First-principles data

Q: What does HSE give for a neutral native niobium interstitial (Nbᵢ) in trigonal Ti₂TaNbC₂ (P3m1) (48-atom cell)?
A: The density of electronic states g(E) within roughly 0.4 eV on either side of the Fermi level is 0.458 states/eV per atom.